Computed values

| formula | system | theory | result | measured |
|---|---|---|---|---|
| 2H-aluminum nitride | (11$\bar{2}$0) facet, d$_{slab}$ = 9.4 Å | PBE0@PBE | CBM depth below vacuum 2.2 eV | AlN (wurtzite, P63mc): electron affinity 1.9 eV (298 K) |
| zirconium monogermanide | film, in (10$\bar{1}$0) orientation,, roughly 10 Å in thickness, outermost Ge sites occupied by Si | PBEsol | work function Φ 4.2 eV | - |